Simulation summary

crystal, case, functional, remark, net per-cycle Co growth at 300 °C [atoms/nm²]
"thermal (non-plasma) ALD process for CoSi2 on Si-terminated CoSi2(111) with sequential Co(N,N'-diisopropylacetamidinate)2, Si2Cl6 and H2 exposures", "doses: 10 Pa for 2 s then 100 Pa for 10 s then 100 Pa for 10 s, with 5 s purges, iPr-amd: N,N'-diisopropylacetamidinate", a mean-field microkinetic model on optB88-vdW//rev-vdW-DF2 (worse than guessing on published processes), "this model missed its lab check; growth from the precursor alone may be false; the precursor already loosens a ligand as it lands; the model has no sink for the precursor's carbon, so any that stays limits growth; saturation is unsure, as dense layers rebuild the surface; unlimited, CVD-like growth from an endless supply of gas, off the film's composition, with solid C favoured; not yet steady", 2.2